First-principles data

Formula & System & Method & Remark & Result \\
\hline
gaseous LiMe & name: methyllithium & B2GP-PLYP-D3(BJ)//ωB97X-D3(BJ) & not checked against measurements; more diffuse functions might bind the anion more & electron affinity E(optimized neutral) − E(optimized anion) 0.32 eV; E(neutral) − E(anion) at the anion's equilibrium geometry 0.30 eV \\
gaseous CoCp(NH3) & name: ammine(cyclopentadienyl)cobalt & B2GP-PLYP-D3(BJ)//ωB97X-D3(BJ) & not checked against measurements; a structure keeps a stray imaginary mode; the ion is at best metastable; a dipole-bound anion wouldn't show in this basis & EA (adiabatic, anion made up of loosely associated fragments) -0.52 eV \\
gaseous Ti(NH2)3 & name: triamidotitanium & r²SCAN-D4//ωB97X-D3(BJ) & not checked against measurements; a ground state's spin is unsure; more diffuse functions might bind the anion more; the ion is at best metastable & electron affinity E(optimized neutral) − E(optimized anion) -0.15 eV; E(neutral) − E(anion) at the anion's equilibrium geometry 0.22 eV \\
gaseous NiO & name: nickel monoxide & CCSD(T)//ωB97X-D3(BJ) & not checked against measurements; a ground state's spin is unsure & electron affinity E(optimized neutral) − E(optimized anion) 1.42 eV; E(neutral) − E(anion) at the anion's equilibrium geometry 1.46 eV \\
gaseous InMe2(dmp) & name: (3-dimethylaminopropyl)dimethylindium (DADI) & PBE0-D3(BJ)//ωB97X-D3(BJ) & not checked against measurements; the ion is at best metastable; a dipole-bound anion wouldn't show in this basis & adiabatic electron affinity (rearranged anion) -0.35 eV \\